Calculations on the copper tantalum oxide CuTaO3 (space group R-3c) with N12 yield a Voigt–Reuss–Hill shear modulus of 76.53 GPa, a Young's modulus (Voigt–Reuss–Hill average) of 206.8 GPa, an elastic stiffness constant C11 of 365.8 GPa, an elastic stiffness constant C12 of 184.8 GPa and an elastic stiffness constant C13 of 174.4 GPa.
With PET-OMat-S (machine-learned potential), we obtain for the calcium lanthanum silver sulfide CaLaAgS3 (space group P21/m) a Voigt–Reuss–Hill shear modulus of 29.44 GPa, a Young's modulus (Voigt–Reuss–Hill average) of 74.78 GPa, a ν_VRH of 0.270, a speed of sound (longitudinal, polycrystalline) of 4.575 km/s, a transverse elastic wave velocity in the polycrystal of 2.568 km/s and an elastic-constant Debye temperature T_D of 296.0 K.
Calculations on BaPtZn (space group P63/mmc) with SevenNet-l3i5 (machine-learned potential) yield a Voigt–Reuss–Hill shear modulus of 13.00 GPa, a Young's modulus (Voigt–Reuss–Hill average) of 36.10 GPa, an elastic stiffness constant C11 of 80.67 GPa, an elastic stiffness constant C12 of 64.23 GPa, an elastic stiffness constant C13 of 41.11 GPa and an elastic stiffness constant C33 of 56.87 GPa.
With PET-OMat-S (machine-learned potential), we obtain for In3P2Sb (space group I-4m2) a Voigt–Reuss–Hill shear modulus of 23.97 GPa, a Young's modulus (Voigt–Reuss–Hill average) of 61.74 GPa, an elastic stiffness constant C11 of 85.59 GPa, an elastic stiffness constant C12 of 20.80 GPa, an elastic stiffness constant C13 of 38.79 GPa and an elastic stiffness constant C33 of 68.26 GPa.